Computed values

crystal  symmetry  case  functional  result
V2Ta2CN3  P3m1, trigonal  -  r²SCAN  density of states N(E) averaged over approximately EF ± 0.2 eV 0.409 states/eV per atom
SrAl2As2  P63/mmc  -  r²SCAN  electron band mass 0.32 m_e
lanthanum silver antimonide (LaAgSb)  P-6m2, hexagonal  -  r²SCAN  average volume per atom 27.3 A^3/atom
Nb-Ni-Al compound Nb2NiAl3  P6_3/mmc, hexagonal  -  PET-OMat-S (machine-learned potential)  VRH shear modulus G 107.5 GPa; aggregate Young's modulus Y (VRH) 260.9 GPa; C11 293.0 GPa; C12 61.97 GPa; C13 91.50 GPa; C33 290.3 GPa
zinc gallium aluminum oxide (Zn2Ga3AlO8)  R-3m, rhombohedral  +1.5% isotropic strain within the (0001) plane  r2SCAN+D4  average ε∞ 3.731; n∞ (orientational average) 1.931; refractive index difference ne − no -0.037
Pd-Ga compound Pd4Ga  Cmmm, orthorhombic  -  r²SCAN  average volume per atom 15.8 A^3/atom
ZnSiAs2  R3m  -2% biaxial strain in the (11-20) plane  WC  density of states N(E) averaged over approximately EF ± 0.2 eV 0.138 states/eV per atom
yttrium palladium zinc germanide (YPdZnGe2)  I-4m2, tetragonal  -  GGA-PBEsol  average volume per atom 17.6 A^3/atom